Q: What does PBE give for Ge6SSe2Te3 (space group No. 12)?
A: The lattice constant a is 7.115 Å, the lattice constant b is 12.32 Å, the lattice constant c is 7.089 Å, the density is 5.720 g/cm³, the mean distance to the nearest neighbour is 2.839 Å and the β of the conventional cell is 109.5 °.

Task: estimate the PBE result for YScAlN3 (space group No. 107) (at a pressure of 3 GPa).
Answer: lattice constant a 3.249 Å, lattice constant c 13.41 Å, density 4.759 g/cm³, mean distance to the nearest neighbour 2.065 Å, shortest distance from Y to its first shell of neighbours 2.274 Å and longest distance from Y to its first shell of neighbours 2.424 Å

Task: estimate the PBEsol result for BaSc2SnO6 (space group R32) (at 12 GPa).
Answer: lattice constant a 5.563 Å, lattice constant c 13.70 Å, density 5.998 g/cm³, mean distance to the nearest neighbour 2.025 Å, shortest distance from O to its first shell of neighbours 1.973 Å and longest distance from O to its first shell of neighbours 2.149 Å

Task: estimate the PBEsol result for AlScTa2O8 (space group P2) (+1% uniaxial strain along [001]).
Answer: lattice constant a 4.635 Å, lattice constant b 5.578 Å, lattice constant c 5.048 Å, density 7.149 g/cm³, mean distance to the nearest neighbour 1.932 Å and shortest distance from Sc to its first shell of neighbours 2.042 Å